{"formula": "Ba4HfO6", "sg": "R-3c", "case": "temperature: 300, carriers: electrons, doping: 19", "xc": "AMSET in r²SCAN with spin-orbit coupling", "μn at 300 K from AMSET [cm2/V·s]": 2, "thermoelectric power from AMSET for 10¹⁹ electrons/cm³ at 300 K [μV/K]": -388, "maximum n-type power factor at 300 K (AMSET) [μW/(cm K²)]": 9.7}
{"formula": "ordered CdSn0.5Ge0.5P2", "sg": "I-4", "case": "temperature: 300, carriers: electrons, doping: 19", "xc": "AMSET in r²SCAN with spin-orbit coupling", "μn at 300 K from AMSET [cm2/V·s]": 2518, "thermoelectric power from AMSET for 10¹⁹ electrons/cm³ at 300 K [μV/K]": -76, "maximum n-type power factor at 300 K (AMSET) [μW/(cm K²)]": 10.4}
{"formula": "Ag2ZnSiTe4", "sg": "I-4", "case": "temperature: 300, carriers: electrons, doping: 19", "xc": "AMSET in r²SCAN with spin-orbit coupling", "μn at 300 K from AMSET [cm2/V·s]": 943, "thermoelectric power from AMSET for 10¹⁹ electrons/cm³ at 300 K [μV/K]": -122, "maximum n-type power factor at 300 K (AMSET) [μW/(cm K²)]": 12.2}
{"formula": "Pb2Ti3O8", "sg": "C2/m", "case": "temperature: 300, carriers: electrons, doping: 19", "xc": "AMSET in r²SCAN with spin-orbit coupling", "μn at 300 K from AMSET [cm2/V·s]": 12, "thermoelectric power from AMSET for 10¹⁹ electrons/cm³ at 300 K [μV/K]": -290, "maximum n-type power factor at 300 K (AMSET) [μW/(cm K²)]": 4.8}